Simulation summary

formula; symmetry; case; experiment; method; remark; result
RbAgGeF6; P3m1; -; -; vdW-DF; doubtful: it relaxed to a cell whose proportions differ from the given one's by over 8%; calculated smallest direct gap 3.136 eV
Al2BGaN4; No. 39; -; -; AM05; -; calculated band gap 2.89 eV
3C-aluminium nitride; -; -; band gap = 5.34 eV (zinc blende, indirect); GW (G0W0@PBE); -; calculated band gap 4.63 eV
AlGa4In2ScSe12; No. 1; -; -; AM05; doubtful: it includes the strain energy of another functional's geometry; formation energy -0.62 eV per atom
germanium(IV) oxide; No. 46; -; GeO2 (rutile, P42/mnm): band gap = 4.68 eV; LAK; -; calculated smallest direct gap 4.636 eV
hcp elemental rhodium; No. 194; +0.8% strain applied along the [11-20] axis; -; PET-OMat-S (machine-learned potential); without LO-TO splitting; highest zone-center phonon 245 cm⁻¹
Ta3Mo3Si2C4; P3m1; -; -; PET-OMat-S (machine-learned potential); -; "shear modulus (Hill average) 129.5 GPa; Young's modulus (Hill average) 330.8 GPa; elastic constant C11 398.9 GPa; elastic constant C12 153.6 GPa; elastic constant C13 192.3 GPa; elastic constant C33 350.0 GPa"
monoclinic zirconium(IV) oxide; No. 14; uniaxial ε_[001] = +2%, ε_⊥ = 0; -; LDA; -; "mean distance to the nearest neighbour 2.077 Å; shortest distance from Zr to its first shell of neighbours 2.042 Å; longest distance from Zr to its first shell of neighbours 2.258 Å"
MoW; No. 10; +1% biaxial strain parallel to (001); -; PBEsol; -; "lattice constant a 2.751 Å; lattice constant b 4.489 Å; lattice constant c 7.638 Å; density 14.78 g/cm³; mean distance to the nearest neighbour 2.700 Å; shortest distance from Mo to its first shell of neighbours 2.697 Å"
MgZnO2; C2/m; -; -; PBEsol; -; shortest distance from Zn to another atom 2.127 Å
chromium(III) nitride; No. 194; with the lattice vectors of MoN; -; LDA; doubtful; density of states within about 0.2 eV of the Fermi level 0.881 states/eV per atom
cubic perovskite caesium magnesium fluoride; -; -; -; GW (G0W0@LDA); -; calculated smallest direct gap 10.64 eV
Al3In4N8Sc; No. 6; -; -; PET-OMAD-S+D3(BJ) (machine-learned potential); without LO-TO splitting; highest zone-center phonon 756 cm⁻¹
HfSi6Ta2; No. 21; -; -; PBEsol; -; "density 8.868 g/cm³; mean distance to the nearest neighbour 2.587 Å; lattice constant a 4.821 Å; lattice constant b 8.298 Å; lattice constant c 6.637 Å; mean distance from the Hf site to its 10 nearest neighbours 2.724 Å"
TaNb3S8; P2/m; -; -; PBEsol; -; "density 5.235 g/cm³; mean distance to the nearest neighbour 2.419 Å; lattice constant a 6.212 Å; lattice constant b 3.291 Å; lattice constant c 11.11 Å; β of the conventional cell 90.05 °"
tetragonal barium metatitanate; -; +1.5% biaxial strain parallel to (100); unstrained BaTiO3 (perovskite, P4mm): band gap = 3.3 eV (approximate); GW (G0W0@LDA); -; calculated band gap 3.42 eV
Mn2Si2Sm; No. 139; biaxially strained by -3% in the (001) plane, cell otherwise fixed; -; PBEsol; -; magnetic moment 1.71 μB per atom
PdRhSnTi; No. 216; external pressure of 15 GPa; -; rev-vdW-DF2; -; calculated band gap 0.00 eV
Ba10P5ClBr4; R-3m; -; -; RPBE; -; hole mass (harmonic mean over directions) 1.840 m_e
Co4FePt3; I4/mmm; -; -; EAM (force field); without LO-TO splitting; highest zone-center phonon 261 cm⁻¹
CdZnGa4O8; F-43m; +3% uniaxial strain along [001]; -; r2SCAN; -; calculated smallest direct gap 2.557 eV
VWN2; R-3m; -; -; r2SCAN; doubtful; "density of states within about 0.2 eV of the Fermi level 0.771 states/eV per atom; mean Fermi velocity 3.620 10⁵ m/s"
LaAs; P63/mmc; started as wurtzite; LaAs (Fm-3m): bulk modulus = 92 GPa; SevenNet-0 (machine-learned potential); -; bulk modulus 43 GPa
B8N7P; No. 6; +0.8% strain applied along the [010] axis; -; PBEsol; -; "lattice constant a 4.585 Å; lattice constant b 2.655 Å; lattice constant c 8.790 Å; density 3.398 g/cm³; mean distance to the nearest neighbour 1.582 Å; shortest distance from P to its first shell of neighbours 1.772 Å"